Calculated properties

Q: What does LDA give for scandium aluminate (ScAlO₃) (space group R3c) (-1.6% biaxial strain parallel to (0001))?
A: The strain energy is 8.072 meV atom⁻¹ and the direction-averaged in-plane stress σip (positive for tension) is -8.453 GPa.

Task: estimate the MACE-MPA-0 (machine-learned potential) result for Pt2Ni2SiGe3 (space group Pm) (+1% uniaxial strain along [001], other dimensions held).
Answer: strain energy 0.765 meV atom⁻¹ and tension-positive uniaxial stress 1.631 GPa